First-principles data

crystal	space group	system	theory	remark	DOS within ~0.2 eV of E_F [states/eV per atom]
(101)-oriented Cl2 Co2 O4 Sr3 surface	I4/mmm	slab thickness = 11.4 Å	r2SCAN+rVV10	doubtful	0.158
MgYSc	P4/nmm	(100) surface, 8.4 Å film	v2-sregTM	-	1.415